formula; space group; system; method; result
MgWRu2(110) surface; #225; MgWRu2 termination above MgWRu2; r²SCAN; "outward relaxation of surface Mg atoms relative to the slab center 0.51 Å; outward relaxation of surface W atoms relative to the slab center -0.21 Å; outward relaxation of surface Ru atoms relative to the slab center -0.09 Å"
HfSe3(110) surface; #63; Se termination above Hf; r²SCAN+rVV10; outward relaxation of surface Se atoms relative to the slab center 0.00 Å
Bi2FeSbO8(010) surface; #65; 2 O termination above Bi2FeSbO4; r²SCAN; outward relaxation of surface O atoms relative to the slab center -0.27 Å
Ho2FeC4(011) surface; #72; C termination above HoC; r²SCAN; outward relaxation of surface C atoms relative to the slab center -0.20 Å
η-Mn3N2(112) surface; -; MnN termination above Mn; r²SCAN; "outward relaxation of surface N atoms relative to the slab center -0.07 Å; outward relaxation of surface Mn atoms relative to the slab center -0.04 Å"
SmBS3(100) surface; #33; half a plane of S termination above Sm, B, S, S, S, S, B, Sm and 2 S; r²SCAN; outward relaxation of surface S atoms relative to the slab center 0.07 Å
orthorhombic BiFeO3(010) surface; -; half a plane of BiO termination above O; r²SCAN+U; "outward relaxation of surface Bi atoms relative to the slab center 0.20 Å; outward relaxation of surface O atoms relative to the slab center -0.54 Å"
SrBi2Se4; R-3m; (0001) surface, ending in Se over Bi; r²SCAN+rVV10; outward relaxation of surface Se atoms relative to the slab center 0.00 Å
SrRh2Ge2(103) surface; #139; Rh termination above Ge; r²SCAN; outward relaxation of surface Rh atoms relative to the slab center -0.34 Å
fergusonite YNbO4(11-1) surface; -; O termination above Y; r²SCAN; outward relaxation of surface O atoms relative to the slab center 0.07 Å
TlF(100) surface; #57; Tl termination above F; r²SCAN+rVV10; outward relaxation of surface Tl atoms relative to the slab center 0.02 Å
YIrSi2(103) surface; #71; YSi2 termination above 2 Si; r²SCAN; "outward relaxation of surface Y atoms relative to the slab center -0.11 Å; outward relaxation of surface Si atoms relative to the slab center -0.17 Å"
TiMoN2(010) surface; #59; half a plane of N termination above TiMo; r²SCAN; outward relaxation of surface N atoms relative to the slab center -0.23 Å
ZnInCrS4(110) surface; #74; half a plane of Zn termination above S; r²SCAN; outward relaxation of surface Zn atoms relative to the slab center -1.35 Å
ThO2(110) surface; #225; ThO2 termination above ThO2; r²SCAN; "outward relaxation of surface Th atoms relative to the slab center -0.17 Å; outward relaxation of surface O atoms relative to the slab center -0.06 Å"
MgAg2Zn; Fm-3m; (111) surface, ending in half a plane of Mg over Ag; r²SCAN; outward relaxation of surface Mg atoms relative to the slab center -0.19 Å
Cr3SnN(110) surface; #115; half a plane of Cr termination above CrSnN; r²SCAN; outward relaxation of surface Cr atoms relative to the slab center -0.29 Å
Ru2HfSi(111) surface; #225; half a plane of Hf termination above Ru; r²SCAN; outward relaxation of surface Hf atoms relative to the slab center -0.12 Å
Zr4Co2In5(100) surface; #10; half a plane of In termination above In and Zr; r²SCAN; outward relaxation of surface In atoms relative to the slab center 0.27 Å
ordered Ba0.8Ca0.2S(10-14) surface; #166; S termination above Ba, S and Ba; r²SCAN+rVV10; outward relaxation of surface S atoms relative to the slab center -0.78 Å
Cu2GaAlO4(10-10) surface; #164; CuO2 termination above GaAl; r²SCAN; outward relaxation of surface Cu atoms relative to the slab center -0.04 Å
Sr2B2O5(100) surface; #14; O termination above Sr and O; r²SCAN; outward relaxation of surface O atoms relative to the slab center -0.32 Å
CdSnAsP(001) surface; #24; half a plane of As termination above Sn; r²SCAN+rVV10; outward relaxation of surface As atoms relative to the slab center 0.09 Å
Ba2SrTeO6; R-3; (0001) surface, ending in half a plane of Sr over Ba; r²SCAN; outward relaxation of surface Sr atoms relative to the slab center -0.16 Å